We ran r2SCAN on dilute-limit Co incorporation in tetragonal tantalum metal (P4_2/mnm, tetragonal) and found that its ΔH_sol(Co on Ta site) is -0.05 eV, its ΔH_sol(Co on Ta site) at saturation is 0.47 eV and its volume change per Co atom substituting for Ta is -9.0 Å^3.